Calculated properties

1. InGa2AlAs4 [I-42m, tetragonal], Ge replacing Ga, 1 in 10: LDA+SOC (remark: doubtful: it includes the strain energy of another functional's geometry) substitution energy 1.29 eV
2. SnSi13 [Imm2], Ga substituting for Si (site 1 of 7), 1 in 26: LDA (remark: doubtful: it includes the strain energy of another functional's geometry) substitution energy 0.56 eV